First-principles data

| Crystal | Symmetry | System | Method | Density of states within about 0.4 eV of the Fermi level [states/eV per atom] |
|---|---|---|---|---|
| La₃ScZn₄ | P4/mmm, #123 | - | HSE06 | 0.821 |
| Sr₂CoPtN | P4/mmm, #123 | - | PBEsol | 0.477 |
| Nb₁₃Rh₃ | Amm2, #38 | Pt(Rh) (next to 11 Nb and 3 Rh), 1 of 6 replaced | r²SCAN | 0.806 |
| CaMg2LaAg4 | R-3m | neutral Ag vacancy (14-fold site), 32-atom cell | HISS | 0.481 |
| Ti₂ZnSn | P4/mmm, #123 | Al(Sn), 1 of 8 replaced | LDA | 0.838 |
| La₂Pt₂In | P4/mbm, #127 | Pb(In), 1 of 6 replaced | AM05 | 0.624 |
| Zr5Si3N | P63/mcm | Hf substituting for Zr (8-fold site), 1 in 20 | r2SCAN+D3(BJ) | 0.398 |
| Mo₂VReS₈ | Cm, #8 | Sb(S) (site 6 of 8), 1 of 16 replaced | rVV10 | 0.310 |
| La₆RhSb₂ | P31m, #157 | - | r²SCAN | 1.106 |
| Ca₂AgCu₃Sn₄ | C222, #21 | Zr(Ca), 1 of 6 replaced | r²SCAN | 0.346 |
| MgSc₄C₂S | P-6m2, #187 | - | HSE06 | 0.362 |
| Ca₂ScPd₃As₄ | P-4m2, #115 | Ti(Sc), 1 of 4 replaced | BEEF-vdW | 0.365 |